Computed values

| Compound | Method | Remark | Activation energy from the adsorbed reactant [eV] |
|---|---|---|---|
| reaction Ru(EtCp)* → Ru(cyclo[C(CH2CH2)CHCHCHCH])* + H* on Ru(10-11) | r2SCAN+rVV10//rev-vdW-DF2 | the same calculation in rev-vdW-DF2 missed its lab check | 0.61 |